Sulfur replacing nitrogen in wurtzite AlN (ground-state configuration in each charge state) was studied in DFT-HSE06 (remark: not checked against measurements), where its relaxation volume in charge state +1 with the Fermi level at the valence band maximum equals 12.2 Å³, its defect relaxation volume in charge state +1 at E_F = E_CBM equals 19.2 Å³, its formation energy shift per percent of tensile biaxial (001) strain, q = +1, at E_F = E_V equals -140 meV/% and its slope of defect formation energy vs. tensile strain, uniaxial stress along [100], charge +1, Fermi level at the valence band edge equals -50 meV/%.
Within DFT-r2SCAN, an O atom (bonded to 1 In and 2 Ga; 3.36 Å from the defect) at an O vacancy holding one H (charge +1; as H on metal; the missing O was bonded to 2 Ga and 1 Zn; nearest metals Ga at 1.9 Å, Zn at 1.9 Å, Ga at 2.4 Å, Ga at 3.7 Å and Zn at 3.9 Å) in amorphous mixed oxide of indium, gallium and zinc in the atomic proportions 1:3:2 (remark: not checked against measurements; a learned potential made the glass; without the cell's charged background, about 0.2 eV higher per unit of positive charge; with the core hole its sign may differ) is found to have an initial-state O 1s binding energy relative to the average for oxygen in the defect-free film of 0.52 eV and an initial-state ΔBE(O 1s) vs. the same atom without the defect of 0.56 eV.
Within DFT-HSE06, aluminum replacing hafnium in HfZrO4 (#7) (polar orthorhombic phase, Hf and Zr in alternate (001) planes, charge +1, spin 1, about C1 symmetry, nucleus: O with 1 Hf at 2.02 Å, 1 Zr at 2.12 Å and 1 O at 2.26 Å, 2.78 Å from the atom with the most spin) (remark: a lower, rearranged state exists) is found to have a ¹⁷O isotropic hyperfine coupling constant of -21.8 MHz, a ¹⁷O dipolar hyperfine coupling T (A∥ = a_iso + 2T) of -48.4 MHz, a C_Q(¹⁷O) of -10.4 MHz, an EFG asymmetry parameter η of 0.28, a N↑ − N↓ in the atom's Voronoi cell of 0.609 electrons and a site-projected net spin of s character (PAW sphere) of 0.010 electrons.
Within one-shot HSE06 on r2SCAN+rVV10 orbitals and geometries, a free-standing (001) film of 6 cation layers cut from tetragonal (P42/nmc) ZrO2 (indexed on a 3.6 × 3.6 × 5.2 Å cell, with 3 H2O taken up on each face per 26 Å² cell) (remark: not checked against measurements) is found to have a total energy of the corresponding bulk phase relative to the bulk m-phase (P21/c) of 96.6 meV per cation.
Within r2SCAN with semicore states, a Zn atom (bonded to 4 O at 1.88 to 2.04 Å) in amorphous InGaZnO4 (undefected host, quenched structure no. 1) (remark: such values missed their lab check; a learned potential made the glass) is found to have a ⁶⁷Zn quadrupolar coupling constant C_Q of -20.4 MHz.
Within RPBE//rev-vdW-DF2, splitting of chemisorbed SiF3I into adsorbed SiF2I and a fluorine adatom on Si-terminated CoSi2(111) (remark: not checked against measurements) is found to have a ΔE_r (each adsorbed species calculated separately) of -0.22 eV.
Within rev-vdW-DF2, H2* → 2 H* on CH-precovered Ir(111) (7.8 CH/nm²) (cell cross-section 1.03 nm^2) (remark: a stray imaginary mode, so a lower structure may lie near; the saddle is mainly another motion than the bond's breaking) is found to have a hydrogen–hydrogen distance in the transition structure (bond being broken) of 0.78 angstrom, an abs(ν_imag) at the TS, rigid slab of 385 cm^-1, a net charge on the adsorbate at the saddle point (Bader partitioning) of 0.02 e and a change in forward activation energy on including zero-point energy of 0.01 eV.
the reaction Ru(cod)(CO)3(g) + 2 chd(g) → Ru(s) + 10/3 C6H6(g) + 3 CO(g) + 4 H2(g) (chd: 1,3-cyclohexadiene, cod: 1,5-cyclooctadiene) was studied in r2SCAN+rVV10//rev-vdW-DF2 (remark: this method missed its lab check, putting depositions too far uphill), where its ΔE_el for the reaction equals 2.99 eV, its Gibbs reaction energy at 200 °C, all gases at 1 bar each equals -2.72 eV, its Gibbs reaction energy at 300 °C, all gases at 1 bar each equals -3.69 eV and its Gibbs reaction energy at 400 °C, all gases at 1 bar each equals -4.67 eV.